DFT results

r2SCAN ΔSCF on r2SCAN+rVV10 geometries predicts that a surface Ti atom (bonded to 5 N, and to N of the adsorbate; level with the adsorbate-free surface's top heavy atom; one of 3 alike) beside intact adsorbed HfCp(NMe2)3 on clean (100) surface of TiN (coverage 0.86 per nm²) (remark: its lab check passed, but had no case like this; its calibration, in a metal, may not carry over) has a core-level Ti 2p3/2 binding energy (from the Fermi level, calibrated to one measured line) of 454.91 eV.
RPBE ΔSCF on r2SCAN+rVV10 geometries gives a surface Ti atom (bonded to 7 Si, and to Ga and C of the adsorbate; level with the adsorbate-free surface's top heavy atom) beside reacted GaMe3 (split into C2H6Ga (on Si and Ti) and CH3 (on Si and Ti)) on clean (001) face of TiSi2 in the C54 structure (coverage 0.64 per nm²) (remark: its lab check passed, but had no case like this; the thin slab distorts; the surface is metastable, as it has a lower form; its calibration, in a metal, may not carry over; other products may be lower) a core-level Ti 2p3/2 binding energy (from the Fermi level, calibrated to one measured line) of 453.96 eV.